Simulation summary

C16H20Gd2O20S2 [P-1] was studied in r2SCAN+rVV10, where its effective density of states in the valence band at 300 K equals 3.4e+20 cm^-3, its energy separation to the next valence band of the same spin equals 0.02 eV and its energy separation between the spin-up and spin-down valence-band maxima equals 0.01 eV. BiZnCrO5 [P21/c] was studied in r2SCAN+U, where its effective density of states in the valence band at 300 K equals 3.7e+20 cm^-3, its energy separation to the next valence band of the same spin equals 0.00 eV and its energy separation between the spin-up and spin-down valence-band maxima equals 1.52 eV. AgSb2F12 [P-1] was studied in r2SCAN+rVV10, where its effective density of states in the valence band at 300 K equals 1.4e+21 cm^-3 and its energy separation to the next valence band of the same spin equals 0.25 eV. Within r²SCAN, Al3Pu(BO3)4 [C2] is found to have an effective density of states in the valence band at 300 K of 1e+21 cm^-3, an energy separation to the next valence band of the same spin of 0.14 eV and an energy separation between the spin-up and spin-down valence-band maxima of 2.62 eV.